Computed values

[DFT-PBEsol] Cd2WMoO8 in P2: minimum distance from Mo to its nearest neighbors = 1.771 angstrom, distance from molybdenum to the furthest atom in its first coordination sphere = 1.906 angstrom
[DFT-PBE] HfW3Mo2N6 in #12: minimum distance from Mo to its nearest neighbors = 2.169 angstrom, distance from molybdenum to the furthest atom in its first coordination sphere = 2.276 angstrom
[DFT (LDA)] Mo4As3P in #5: minimum distance from Mo to its nearest neighbors = 2.452 angstrom, distance from molybdenum to the furthest atom in its first coordination sphere = 2.551 angstrom
[rev-vdW-DF2] PtMoS4 in P2/m: minimum distance from Mo to its nearest neighbors = 2.406 angstrom, distance from molybdenum to the furthest atom in its first coordination sphere = 2.436 angstrom
[r2SCAN+D3(BJ)] WMo3Se3Te5 in #6: minimum distance from Mo to its nearest neighbors = 2.605 angstrom, distance from molybdenum to the furthest atom in its first coordination sphere = 2.903 angstrom
[PBE+D3(BJ)] SnMoS4 in #11: minimum distance from Mo to its nearest neighbors = 2.398 angstrom, distance from molybdenum to the furthest atom in its first coordination sphere = 2.928 angstrom
[PBE+D3(BJ)] TaMoS4 in #6: minimum distance from Mo to its nearest neighbors = 2.415 angstrom, distance from molybdenum to the furthest atom in its first coordination sphere = 2.421 angstrom